{"formula": "α-quartz SiO2(0001) with 9.7 geminal silanols per nm²", "case": "surface O atom (bonded to H and Si, and to In of the adsorbate; donating an H bond to O; 0.2 Å below the adsorbate-free surface's top heavy atom) beside the adsorbed product of the step O-H* + InMe3 → O-InMe2* + CH4, coverage 0.70 per nm²", "xc": "HSE06 ΔSCF on r²SCAN+rVV10 geometries", "remark": "its lab check passed, but had no case like this; the product may have lower forms", "O 1s BE (vs. E_vac of the adsorbate-free surface, one-point calibration to experiment) [eV]": 538.63, "O 1s BE shift from the substrate signal [eV]": 0.65}
{"formula": "amorphous In-Ga-Zn-O (In:Ga:Zn = 2:3:1)", "case": "Ga atom (bonded to 5 O; 3.10 Å from the defect) at an O vacancy holding one H (charge +1; as H on metal; the missing O was bonded to 2 In and 2 Ga; nearest metals In at 2.1 Å, Ga at 2.2 Å, Ga at 2.4 Å, In at 2.5 Å and Zn at 2.9 Å)", "xc": "r2SCAN", "remark": "such values missed their lab check; a learned potential made the glass; the sign means little, as η is near 1", "⁷¹Ga quadrupolar coupling constant C_Q [MHz]": 13.0, "ηQ": 0.92}
{"formula": "amorphous Ga-Zn-O with Ga:Zn = 1:2", "case": "11 non-hydroxyl O atoms (those within 4 Å of the defect) at interstitial H (charge -1; as a hydroxyl; nearest metals Zn at 2.5 Å, Ga at 2.5 Å, Zn at 2.6 Å, Zn at 2.7 Å and Zn at 3.0 Å)", "xc": "r2SCAN", "remark": "not checked against measurements; a learned potential made the glass; metals trap two of the electrons, and in HSE06 such forms are almost never as stable as charge +1; includes a lasting rearrangement of the glass; without the cell's charged background, about 0.2 eV higher per unit of positive charge", "initial-state contribution to the mean oxygen 1s binding-energy shift from the same atoms in the absence of the defect [eV]": 0.19}
{"formula": "P63mc AlN containing 3.0×10²¹ cm⁻³ of Sn_Al substitutional defects (6.25% of Al sites)", "case": "periodic array of neutral dopants, at the undoped r2SCAN lattice, no spin-orbit coupling", "xc": "TASK on r²SCAN geometries", "remark": "not checked against measurements; its carriers are neither clearly free nor bound", "mean energy of the majority-spin Sn p level in the conduction band (above the valence band edge) [eV]": 6.09, "bottom of the majority-spin Sn p level in the conduction band (above the valence band edge) [eV]": 5.66, "top of the majority-spin Sn p level in the conduction band (above the valence band edge) [eV]": 6.96, "filling of the majority-spin Sn p level in the conduction band [%]": 0.0, "share on Sn of the majority-spin Sn p level in the conduction band [%]": 37}
{"formula": "interstitial C atom in the vicinity of the a-Al2O3/a-InGaZn4O7 interface", "case": "5.5 Å into the amorphous Al2O3 from interface 2, bonded to 1 Al + 2 O at charge +2", "xc": "HISS", "remark": "one site in one model; shallow levels aren't counted", "stable charge state q for any EF in the a-InGaZn4O7 gap [e]": 2}
{"formula": "ferroelectric orthorhombic (Pca2_1) Hf0.5Zr0.5O2(001) sandwiched between HfN(110) electrodes under short-circuit conditions", "case": "8 cation planes thick, ordered alloy, rock-salt HfN strained to fit the film, abrupt single-domain model, polarization counted from cubic fluorite", "xc": "PBEsol with a finer k-mesh on r²SCAN+rVV10 geometries", "remark": "the same calculation in r2SCAN+rVV10 missed its lab check; the electrode is strained by up to 5.1%; a band edge may be pinned at the Fermi level; electrons in the film probably pin an interface's barrier; includes any change in the interface's bonding", "change in the interfacial barrier EC − EF on ferroelectric switching (P away from minus toward the electrode) [eV]": 0.58}
{"formula": "HfSiO4 glass", "case": "reaction Si-O + CH3OH → Si-OCH3 + H-O of one molecule with one Si-O bond, at one 1.63 Å bond picked as typical, with the attacked Si bonded to 4 O, and the leaving O to 1 Si and 1 Hf at an angle of 137° to the bond", "xc": "r²SCAN+rVV10", "remark": "not checked against measurements; a learned potential made the glass; other bonds change too; the search is unsure in glasses with a metal", "pre-reactive complex energy relative to the separated reactants (free molecule and empty glass) [eV]": 0.05}
{"formula": "hydroxylated wurtzite ZnO(0001) (5.6 bridging OH/nm²)", "case": "Sn atom (in C4H13N2OSn; bonded to 2 N and O, and to 2 O of the surface) of the adsorbed product of the step O-Sn(NMe2)3* + H2O → O-Sn(NMe2)2(OH)* + HNMe2 (earlier: Sn(NMe2)4 binds at O-H and loses NMe2 as HNMe2), coverage 0.92 per nm²", "xc": "r²SCAN ΔSCF on r²SCAN+rVV10 geometries", "remark": "its lab check passed, but had no case like this; the slab has an unscreened polarization field; the slab's own field lowers the top's lines by roughly 0.2 eV against the substrate's; its calibration, in a metal, may not carry over; the product may have lower forms", "Sn 3d5/2 BE (vs. E_vac of the adsorbate-free surface, one-point calibration to experiment) [eV]": 489.29}
{"formula": "amorphous In-Ga oxide (In:Ga = 1:2)", "case": "O atom (neighbours Ga at 1.83 Å (which has 4 O), In at 2.12 Å (5 O), In at 2.17 Å (5 O); 2.51 Å from the defect) at an O vacancy holding one H (charge +1; as H on metal; the missing O was bonded to 2 In and 1 Ga; nearest metals Ga at 1.7 Å, In at 2.1 Å, In at 2.3 Å, Ga at 3.4 Å and Ga at 3.5 Å)", "xc": "r2SCAN", "remark": "not checked against measurements; a learned potential made the glass; without the cell's charged background, about 0.2 eV higher per unit of positive charge; with the core hole its sign may differ", "O 1s BE shift (initial state only) vs. mean O BE of the defect-free film [eV]": 0.31, "initial-state ΔBE(O 1s) vs. the same atom without the defect [eV]": 0.82}
{"formula": "nickel adatom on aluminum (110)", "xc": "r²SCAN+rVV10", "remark": "the adatom is metastable, as it's lower once it enters or rearranges the surface", "nearest-neighbour distance to Al at the preferred adsorption site [Å]": 2.27, "perpendicular height over the clean surface's highest atom, in the most favorable site [Å]": 0.75, "Bader charge in the ground-state adsorption site [e]": -2.39, "magnitude of the Hirshfeld atomic spin population N↑ − N↓ of the adatom at the minimum-energy site [μ_B]": 0.00}
{"formula": "alpha-Al2O3", "sg": "R-3c", "case": "point defect Ca_Al, charge +1, spin 1, about C1 symmetry, nucleus: Al with 6 O at 1.85 to 1.97 Å, 1.87 Å from the atom with the most spin", "xc": "r²SCAN on HSE06 geometries", "remark": "the isotropic part lacks core polarization", "isotropic ²⁷Al HFCC [MHz]": -5.79, "²⁷Al anisotropic hyperfine constant b (A∥ = a + 2b) [MHz]": 0.31}
{"formula": "HfO2/SiO2 gate stack on Si0.75Ge0.25(001) biaxially strained to Si", "case": "Si atom (bonded to 1 H at 1.48 Å, 2 Si at 2.32 to 2.33 Å and 1 Ge at 2.38 Å; bonded to the added H; 1.6 Å into the Si0.75Ge0.25 from the Si0.75Ge0.25/SiO2 interface at the channel's upper face) at a Si vacancy with added 2 H (charge -1; spin moment 1 μB; 2.5 Å into the Si0.75Ge0.25 from the Si0.75Ge0.25/SiO2 interface at the channel's upper face) in a stack", "xc": "PBEsol ΔSCF on HSE06 geometries", "remark": "atoms' shifts narrowly missed their lab check; one small model of the interface; the alloy is an ordered stand-in; the mean of any spin-split line; the frozen core made Si's shifts 12% too large in test molecules", "ΔEB(Si 2p) with respect to the mean EB inside the Si0.75Ge0.25 without the defect [eV]": -0.39}
{"formula": "cleavage of fluorine from surface-bound AlH2F, with AlH2 and F both staying adsorbed, on Ni2Al3(10-11) terminated by aluminum", "xc": "RPBE//rev-vdW-DF2", "remark": "this method puts whole depositions too far uphill", "reaction energy with each species adsorbed separately [eV]": 0.09}
{"formula": "MgO", "sg": "Fm-3m", "case": "(Al_Mg–Sc_Mg) defect complex, charge +1, spin 1/2, about C2v symmetry, nucleus: O with 5 Mg at 2.03 to 2.12 Å and 1 Sc at 2.20 Å, 2.2 Å from the atom with the most spin, mean of 2 alike", "xc": "HSE06", "p contribution to the site's PAW-sphere spin magnetisation [electrons]": 0.013}
{"formula": "initial complex formed between Hf(OH)2I2 and H2O in the gas phase before protolytic cleavage to Hf(OH)3I and HI", "case": "singlet", "xc": "ωB97M-V//ωB97X-D3(BJ)", "remark": "not checked against measurements", "ΔH(298 K) relative to separated reactants [kJ mol⁻¹]": -67.4}
{"formula": "amorphous In-Ga-Zn-O (In:Ga:Zn = 1:4:1)", "case": "O atom (bonded to 2 In and 1 Ga; 3.76 Å from the defect) at an O vacancy (charge +2; the missing O was bonded to 2 Ga and 1 Zn; nearest metals Ga at 1.9 Å, Zn at 2.1 Å, Ga at 2.6 Å, Ga at 3.4 Å and Ga at 3.4 Å)", "xc": "r2SCAN", "remark": "such values missed their lab check; a learned potential made the glass; includes a lasting rearrangement of the glass", "¹⁷O NMR quadrupolar coupling parameter C_Q [MHz]": 5.24, "ηQ": 0.53}
{"formula": "silicon (100) surface in the 2×1 reconstruction with one chlorine atom at each end of every dimer", "case": "etch step (*Si)2(*SiCl)SiCl + CF3(g) → (*Si)(*SiCl)SiCl(CF3) + *Si• (CF3• breaking the Si-Si back bond), 1.18 nm² cell", "xc": "r²SCAN+rVV10", "remark": "not checked against measurements", "initial-state adsorption energy Ead (negative for binding) [eV]": -0.15, "ΔE (separated reactants → product) [eV]": -0.11}
{"formula": "the aqueous cleavage of the Si-O bond of Si(OH)3-OH by water (helped by acetic acid)", "case": "3 further explicit waters, etchant at 1 mol/L, associative path", "xc": "PBE0-D3(BJ)/SMD//B3LYP-D4", "remark": "this method missed its lab check; the change with temperature is unreliable", "decadic logarithm of the Eyring–Polanyi rate per bond in s⁻¹ at 80 °C with etchant at 1 mol dm⁻³": 1.7}
{"formula": "AlTi2N", "sg": "P63/mmc", "case": "vacancy-assisted Ca migration, on Al's site, paired with a vacancy of Al", "xc": "r2SCAN", "remark": "not checked against measurements; activation energies built on it missed their lab check", "migration barrier within the (001) plane [eV]": 0.81, "highest saddle-point energy for solute jumps, relative to the most stable solute–vacancy pair [eV]": 0.81}
{"formula": "reaction Ru(PhEt)(chd)* + O* → Ru(PhEt)* + cyclo[CH(O)CH2CH2CHCHCH]* on Ru(10-11)", "case": "PhEt: ethylbenzene, chd: 1,3-cyclohexadiene", "xc": "harmonic transition-state theory on RPBE//rev-vdW-DF2", "remark": "an adsorbed state has a lower form, perhaps behind a barrier; a lower path, on which other bonds change too, may exist; the path's real top is probably higher; only an estimate, as no saddle converged", "log10 of the site-normalized forward rate constant in s⁻¹ at unit coverages, 200 °C": -39.1, "log10 of the site-normalized forward rate constant in s⁻¹ at unit coverages, 300 °C": -29.9, "log10 of the site-normalized forward rate constant in s⁻¹ at unit coverages, 400 °C": -23.4}
{"formula": "perovskite SrTiO3 with 2 Bi for Sr and 2 Sc for Ti in 8 formula units", "case": "one quasi-random cell, stress-free, space group Cc, pseudocubic axes a ≤ b ≤ c, single domain at 0 K and fixed strain", "xc": "LDA", "remark": "the same calculation in r2SCAN+rVV10 missed its lab check; seems to include a switch that may be irreversible; the cell is polar, so this may be a frozen ferroelectric's response; omits the quantum motion that keeps real SrTiO3 non-polar", "a-axis large-signal dielectric constant κ for a ±1 MV/cm field swing": 260, "P_ind at 1 MV/cm along the less polarizable of +a and −a [μC/cm2]": 6.84, "dielectric energy density under 1 MV/cm applied in the less polarizable sense along a [J/cm³]": 3.18, "P_ind at 1 MV/cm along the more polarizable of +a and −a [μC/cm2]": 38.98, "ESD at 1 MV/cm along a (softer bias polarity) [J/cm³]": 2.61}
{"formula": "reactant complex of the gas-phase protolysis Ir(acac)(CO)2 + (CH3)2NNH2 → Ir(CH3N(CH3)NH)(CO)2 + Hacac", "case": "singlet; Hacac: acetylacetone (enol), acac: acetylacetonate", "xc": "PW6B95-D3(BJ)//ωB97X-D3(BJ)", "remark": "not checked against measurements", "ΔH(298 K) relative to separated reactants [kJ mol⁻¹]": -24.5}
{"formula": "ZnGaInO4", "sg": "P2/m", "case": "(W_In–Zn_Ga) defect complex, Ga and Zn ordered in rows, charge 0, spin 1, on the In site with 6 O at a mean 2.19 Å, about Cs symmetry, nucleus: W with 6 O at 2.02 to 2.14 Å, part of the defect and with the most spin", "xc": "PBEsol on HSE06 geometries", "remark": "transition-metal guests' couplings missed their lab check; sensitive to the k-mesh; rough, as it's sensitive to the k-mesh; the orbital term is left out, and may be large; the isotropic part lacks core polarization", "b(¹⁸³W) (hyperfine tensor with A∥ = a + 2b) [MHz]": 14.9}
{"formula": "the aqueous equilibrium [Cu(H2O)6]²⁺ + C9H6NO⁻ ⇌ [Cu(C9H6NO)(H2O)4]⁺ + 2 H2O", "case": "ligand, in any protonation state: 8-hydroxyquinolinate", "xc": "ωB97M-V/SMD//B3LYP-D4 with no outer waters", "remark": "this method missed its lab check; the method's mean absolute error on like measurements is 9.3 log units", "log10 of the complex formation constant at 25 °C": 22.6, "standard reaction Gibbs energy at 25 °C [kJ mol⁻¹]": -128.8}
{"formula": "Mn adatom on bare GaAs(110)", "xc": "r²SCAN+rVV10", "remark": "this method missed its lab check on barriers", "Ed (hopping, easiest direction) [eV]": 0.366, "Ed (hopping, second easiest direction) [eV]": 1.192}
{"formula": "rocksalt-structured AlN with 4.17% of its cation sites taken by In and 4.17% by La", "case": "stress-free, one quasi-random Al44In2La2N48 cell", "xc": "r2SCAN", "remark": "not checked against measurements", "unit-cell parameter a [Å]": 4.154}
{"formula": "monoclinic Ga2O3", "case": "(Ca_Ga–Cl_O) defect complex, in its lowest form at each charge", "xc": "HSEsol", "remark": "the supercell may bias an open shell's anisotropy; not checked against measurements", "lowest principal value of the defect elastic dipole, q = +2, Fermi energy at the valence-band maximum (expansion positive) [eV]": 17.7, "middle principal elastic dipole moment at charge +2, Fermi level at VBM (sign convention: positive expands the crystal) [eV]": 23.7, "P_max(q = +2, EF = E_VBM), largest eigenvalue of the elastic dipole tensor (positive = expansion) [eV]": 26.7}
{"formula": "Bi at an Ru site in a-Ru72B28", "case": "mean over sites", "xc": "PBEsol on r²SCAN geometries", "remark": "not checked against measurements; a learned potential made the glass", "formation energy of the substitutional atom, bulk Bi and Ru references [eV]": 2.03}
{"formula": "amorphous Ga-Zn-O with Ga:Zn = 1:1", "case": "Ga atom (bonded to 4 O; 3.61 Å from the defect) at interstitial H (charge -1; as H on metal; nearest metals Zn at 1.7 Å, Zn at 1.7 Å, Zn at 3.2 Å, Ga at 3.3 Å and Ga at 3.3 Å)", "xc": "r2SCAN", "remark": "not checked against measurements; a learned potential made the glass; usually not the lowest form at this charge; without the cell's charged background, about 0.2 eV higher per unit of positive charge; with the core hole its sign may differ", "Ga 1s BE shift (initial state only) vs. mean Ga BE of the defect-free film [eV]": -0.37, "initial-state ΔBE(Ga 1s) vs. the same atom without the defect [eV]": -0.04}
{"formula": "otherwise bare InN(10-10)", "case": "reaction NH3(g) + Cl* → NH2* + HCl(g) (exchange with a surface group; the molecule's H atom bonds to the surface group's Cl atom, and the rest of the molecule stays on the surface) at a surface In atom, a neighbouring N bears H, 1.61 nm² cell", "xc": "r²SCAN+rVV10", "remark": "the saddle covers only part of the step; the saddle may be that of another motion", "difference in zero-point energy between the transition state and the adsorbed state [eV]": -0.06, "ΔZPE of the transition state relative to the separated reactants [eV]": 0.06}
{"formula": "gas-phase reaction Hf(MeCp)2(CH3)2 + SiH(NH2)3 → HfH(MeCp)(CH3)2 + Si(NH2)3(cyclo[C(CH3)CHCHCHCH])", "case": "second reactant: a molecular model of a hydride on nitride; surface modeled: silicon nitride", "xc": "PW6B95-D3(BJ)//ωB97X-D3(BJ)", "remark": "not checked against measurements; the saddle lies below the separated products; another of the model's groups binds in the highest saddle, which may lie too low", "activation enthalpy at 298 K relative to the separated reactants on the singlet surface [kJ mol⁻¹]": 150.4}
{"formula": "gaseous CuF(hfac)", "case": "name: fluoro(hexafluoroacetylacetonato)copper", "xc": "PBE0-D3(BJ)//ωB97X-D3(BJ)", "remark": "not checked against measurements", "IP_vert [eV]": 10.48, "adiabatic electron affinity EA_ad [eV]": 2.94}